DFT results

## ordered In0.6Al0.3Ga0.1P0.4As0.6 in Pm, monoclinic
DFT-PBEsol results
electron band mass: 0.04 m₀

## Cr5 Fe3 (010) surface in Cmmm, orthorhombic, 3.9 Å film
PBEsol+DMFT results
theoretical VBM–CBM gap: 0.0 eV

## SrMgGa4, (10-10) film, about 12 Å thick (on the ordered crystal's own axes), with Al for the outermost Ga
DFT-PBEsol results
theoretical VBM–CBM gap: 0.0 eV

## Al6 Cu1 Rh5 (001) surface in Immm, orthorhombic, 19.1 Å film
r²SCAN+rVV10+SOC results
density of states within about 0.2 eV of the Fermi energy: 0.323 states/eV per atom

## SrCa3Ag3Pd in Pmm2
DFT-r2SCAN results
formation enthalpy: -0.4 eV atom⁻¹

## double perovskite Ba2NiMoO6 in Fm-3m
MACE-MPA-0 (machine-learned potential) results
B0: 117 GPa

## ordered Hf0.25Ti0.25Zr1.5Pd in I4mm, tetragonal
PET-OMAD-S (machine-learned potential) results
transverse sound velocity vt of the polycrystalline aggregate: 1.973 km/s
Debye temperature ΘD from the average sound velocity: 248.7 K

## In1 Zn1 Zr4 (010) surface in C2/m, monoclinic, 7.8 Å film
DFT-r2SCAN results
theoretical VBM–CBM gap: 0.0 eV

## Nb1 Se4 Te4 W3 in Pm, monoclinic, neutral missing Te atom (v_Te) (site 2 of 4), 24-atom cell
DFT-r2SCAN results
density of states within about 0.4 eV of the Fermi energy: 0.400 states/eV per atom

## FeCo5Au2N2 in I4/mmm
DFT-PBEsol results
net magnetic moment μ: 0.9 Bohr magnetons per atom

## Au1 Lu1 Si1 in P-6m2, hexagonal, In replacing Si (In_Si), 1 in 8
DFT-r2SCAN results
energy of substitution: 0.4 eV

## Au6 Cu1 in P4/mmm, tetragonal, neutral missing Au atom (v_Au) (12-fold site), 28-atom cell
DFT-PBEsol results
density of states within about 0.4 eV of the Fermi energy: 0.267 states/eV per atom

## gamma-Nb4N3 in I4/mmm, tetragonal, Mg replacing Nb (Mg_Nb) (5-fold site), 25% Mg
AM05 results
density of states within about 0.4 eV of the Fermi energy: 0.345 states/eV per atom

## YSc2AlN4 in Cmmm, Se substituting for N (next to 1 Al, 4 Sc and 1 Y), 1 in 16
DFT-PBEsol results
energy of substitution: 2.6 eV

## nickel diselenide, 2D form
DFT-HSE06 results
electron affinity: 4.6 eV

## Cu8 Sb1 in I4/mmm, tetragonal
PET-MAD-S 1.6 (machine-learned potential) results
min. optical phonon freq. at Γ (imag. as negative): 94.35 cm⁻¹